DFT results

compound & symmetry & case & method & remark & result \\
\hline
amorphous HfO2 with 6.7 OH per nm², carrying the product of Ru(dmbd)(CO)3 → Ru(dmbd)(CO)2* + CO & - & reaction Ru(dmbd)(CO)2* + H2 → RuH(CO)2(dmbd·H)* (and then RuC8H12O2 leaves to the gas), 1.19 nm² cell & HSE06-D3(BJ)//r2SCAN+rVV10 & not checked against measurements; one patch of a glass that a learned potential made; the precursor's own reaction is doubtful & reaction energy from the separated reactants to the adsorbed products, with the surface annealed -0.53 eV; net reaction energy with reactants and products at infinite separation and the surface annealed 0.54 eV; ΔE_des (gaseous product) 1.07 eV \\
non-crystalline InGaZnO4 & - & O atom (of a hydroxyl; neighbours Ga at 1.89 Å (which has 4 O), In at 2.25 Å (6 O); H at 0.984 Å; 0.98 Å from the defect) at interstitial H (charge -1; as a hydroxyl; nearest metals Ga at 2.5 Å, In at 2.7 Å, In at 2.9 Å, In at 2.9 Å and Zn at 3.0 Å) & r2SCAN & not checked against measurements; a learned potential made the glass; it may ionize in a larger cell; metals trap two of the electrons, and in HSE06 such forms are almost never as stable as charge +1; includes a lasting rearrangement of the glass; without the cell's charged background, about 0.2 eV higher per unit of positive charge; with the core hole its sign may differ & initial-state oxygen 1s core-electron binding energy minus its mean value in the film without defects 0.53 eV; initial-state chemical shift of the O 1s XPS binding energy from the same atom's defect-free value 1.08 eV \\
alpha-quartz silicon(IV) oxide & P3221 & point defect N(O), charge -1, C1 symmetry, local vibrational mode: the only one, an asymmetric Si-N-Si stretch & r2SCAN & its lab check passed, but had no case like this & harmonic vibrational frequency 1318 cm-1; ν̃_harm (¹⁴N → ¹⁵N at the defect's N) 1286 cm-1 \\
the reaction H2* → 2 H* on Mo(110) precovered with 1.1 PhEt per nm² & - & 1.75 nm² cell, PhEt: ethylbenzene & harmonic transition-state theory on RPBE//rev-vdW-DF2 & - & log10 kb (s⁻¹ per site, unit coverages) at 300 °C 4.8; log10 γ (reaction probability per gas-phase collision with the surface, no blocking by the layer, 300 °C) -0.3 \\
single Al impurity on a lattice site in the uppermost plane of the stepped (10-15) surface of Ru & - & - & r2SCAN+rVV10 on rescaled rev-vdW-DF2 geometries & the same calculation in rev-vdW-DF2 missed its lab check on pure metals & substitution energy of Al for Ru relative to bulk Al and bulk Ru -2.10 eV; segregation energy ΔE_seg referenced to a like site 3.9 Å beneath the surface (negative values favour this site) -1.28 eV \\
β-Si3N4(0001) with 6.0 NH2 and 6.0 NH per nm² & - & Si atom (in ClHSi; bonded to H and Cl, and to 2 N of the surface) of the adsorbed product of the step N-H* + N-SiHCl2* → (N)2SiHCl* + HCl (earlier: SiHCl3 binds at N-H and loses Cl as HCl), coverage 0.67 per nm² & r2SCAN ΔSCF on r2SCAN+rVV10 geometries & not checked against measurements; the product may have lower forms & shift in silicon 2p3/2 binding energy from that of silicon bonded to H and 3 Cl in SiHCl3 vapour -4.08 eV; initial-state part of the Si 2p3/2 shift (relative to Si bonded to H and 3 Cl in gaseous SiHCl3) -2.75 eV; final-state (screening) part of the Si 2p3/2 shift (relative to Si bonded to H and 3 Cl in gaseous SiHCl3) -1.33 eV \\